Calculated properties

The Va_{Bi}⁰ defect in In₂BiS₄ in Imma, No. 74 was studied in r2SCAN+rVV10, where its M_tot(with vacancy) − M_tot(pristine) equals 0.00 μ_B. Within r2SCAN, a HfMn₂O₆(10-12) slab in P-31m, No. 162 is found to have a surface energy σ of 1.62 J m-2. Within r2SCAN+U, ilmenite-type MnGeO3 in R-3 is found to have a ρ of 5.57 g/cm³ and a decomposition energy (negative if stable) of -11 meV/atom. In the lab, MnGeO3 (orthopyroxene, Pbca) shows a density of 4.777 g/cm³ (calculated from lattice constants, X-ray diffraction). Hf₅Zn₂O₁₂ in P-1, No. 2 was studied in PBE0, where its ΔH_f equals -3.13 eV/atom. Within r2SCAN, SnCdCu₂Se₃S in Cm, No. 8 is found to have a ρ of 5.51 g/cm³, a decomposition energy (negative if stable) of 13 meV/atom and an E_coh per atom of 3.30 eV/atom. The (012) surface of Bi23IrO36 in P1 was studied in r2SCAN (remark: may be polar), where its surface energy σ equals 0.39 J m-2. Co4Rh5Zn in P4/mmm was studied in r2SCAN, where its ρ equals 10.51 g/cm³, its decomposition energy (negative if stable) equals 55 meV/atom, its E_coh per atom equals 4.81 eV/atom and its density of states at the Fermi energy equals 0.73 per eV per atom. Within r2SCAN, CaCeNb2O8 in C2 is found to have a calculated band-gap energy of 1.90 eV. TaAcO₄ in I4₁/a, No. 88 was studied in r2SCAN, where its ρ equals 8.54 g/cm³, its decomposition energy (negative if stable) equals 25 meV/atom and its E_coh per atom equals 7.31 eV/atom. TiB₄ in C2/m, No. 12 was studied in r2SCAN, where its mean atomic volume equals 7.9 Å³/atom. Within r2SCAN, Ti₃LiNa₂C₃ in Cmcm, No. 63 is found to have a largest atom-resolved magnetic moment of 0.42 μ_B, a saturation magnetisation μ_0M_s of 0.00 T and an energy by which FM order is favored over the best competing order of -113 meV per magnetic atom. Pd₂CsSb₂ in C2/m, No. 12 was studied in r2SCAN, where its K_0 equals 28 GPa. LaRu3B2 in P6/mmm was studied in r2SCAN, where its ΔH_f equals -0.44 eV/atom. Within derived from r2SCAN, and from the RPA on the lowest face (on RPBE's orbitals, with r2SCAN's relaxation), AlTaOs₂ in Fm-3m, No. 225 is found to have a Griffith fracture toughness K_Ic from the RPA surface energy of 1.68 MPa √m. La₂TeO₆ (lanthanum orthotellurate) in P2₁2₁2₁, No. 19 was studied in PBEsol, where its ρ equals 6.20 g/cm³. LiGdSi2N4 in I-4 was studied in HSE06, where its ΔH_f equals -1.29 eV/atom.